Calculated properties

compound & system & theory & remark & Bader charge of the reacting Ga atom at the transition state [e] & Bader charge of the reacting Cl atom at the transition state [e] \\
\hline
otherwise adsorbate-free GaN(10-10) surface & reaction H2(g) + Cl* → H* + HCl(g) (exchange with a surface group; the molecule's H atom bonds to the surface group's Cl atom, and the rest of the molecule stays on the surface) at a surface Ga atom, a neighbouring N bears H, 1.32 nm² cell & r2SCAN+rVV10 & the saddle covers only part of the step & 1.64 & -0.65 \\